First-principles data

compound & system & functional & Mn–O_phosphoryl distance [Å] & Mn–OH bond length [Å] & shortest Mn–OH2 bond length [Å] & maximum Mn–O(water) bond length [Å] \\
\hline
aqueous [Mn(H2PO4)(OH)(H2O)4]⁺ & octahedral, quintet, ligand bound by 1 phosphoryl O, protonated at phosphoryl O ×2; ligand, in any protonation state: phosphate & B3LYP-D4/C-PCM with no outer waters & 1.923 & 1.805 & 2.065 & 2.256 \\